Computed values

formula, case, functional, remark, result
TiSi₂O₆ in non-crystalline form, "reaction Ti-O + H2O → Ti-OH + H-O of one molecule with one Ti-O bond, at one 1.75 Å bond picked for a low transition state, with the attacked Ti bonded to 4 O, and the leaving O to 2 Ti at an angle of 99° to the bond, in the product", r2SCAN+rVV10, a learned potential made the glass; other bonds change too; the attacked bond doesn't fully break, distance from the attacked Ti to the leaving O 2.01 Å; distance from the attacked Ti to the molecule's O 1.90 Å; distance from the molecule's O to the transferred H 2.95 Å; distance from the leaving O to the transferred H 0.97 Å
TiO₂ in non-crystalline form, "reaction Ti-O + NH3 → Ti-NH2 + H-O of one molecule with one Ti-O bond, at one 1.92 Å bond picked for a low transition state, with the attacked Ti bonded to 5 O, and the leaving O to 3 Ti at angles of 105° and 114° to the bond, with the molecule beside it, before it reacts", r2SCAN+rVV10, a learned potential made the glass; other bonds change too, distance from the attacked Ti to the leaving O 1.93 Å; distance from the attacked Ti to the molecule's N 2.97 Å; distance from the molecule's N to the transferred H 1.02 Å; distance from the leaving O to the transferred H 1.92 Å
SrTiO₃ in non-crystalline form, "reaction Ti-O + H2O → Ti-OH + H-O of one molecule with one Ti-O bond, at one 1.96 Å bond picked for a low product, with the attacked Ti bonded to 5 O, and the leaving O to 2 Ti and 1 Sr at angles of 103° and 121° to the bond, in the product", r2SCAN+rVV10, a learned potential made the glass; other bonds change too; the attacked bond doesn't fully break, distance from the attacked Ti to the leaving O 2.13 Å; distance from the attacked Ti to the molecule's O 2.31 Å; distance from the molecule's O to the transferred H 3.27 Å; distance from the leaving O to the transferred H 1.00 Å